* (101)-oriented alpha-cristobalite SiO2 with 4.9 Q3 Si-OH surface sites per nm², band of the Si-O stretch of O bonded to Ge and Si (mixed with the Ge-O stretch of O bonded to Ge and Si; one mode per cell) at the reacting site after the step Ge-O-H* + HfCl4 → Ge-O-HfCl3* + HCl (earlier: GeCl4 binds at O-H and loses Cl as HCl, then H2O replaces the grafted group's Cl with OH, releasing HCl (three times)), 1.6 nm² cell: DFT (PBEsol) (remark: not checked against measurements; the product may have lower forms) IR band intensity per simulation cell (electric field along the surface normal) 240 km/mol